r2SCAN+rVV10 predicts that a single Pt adatom on 0.25 ML N/Pt(111) (remark: not checked against measurements; the program warned about an electronic state; the added element's arrangement is assumed) has a hopping diffusion barrier in the easiest direction of 0.388 eV. PBEsol predicts that a single W atom adsorbed on a pseudomorphic Rh bilayer on Ru(0001) (remark: not checked against measurements; the added element's arrangement is assumed) has a hopping diffusion barrier in the easiest direction of 0.528 eV. r2SCAN+rVV10 predicts that one Au adatom on monolayer WSe2 stretched biaxially by 3% (remark: this method missed its lab check on barriers) has a hopping diffusion barrier in the easiest direction of 0.018 eV. RPBE gives a lone Mn atom adsorbed on Au(111) with both in-plane lattice constants expanded by 1.5% (remark: not checked against measurements) a hopping diffusion barrier in the easiest direction of 0.055 eV and a barrier for exchange with a surface atom of 0.230 eV.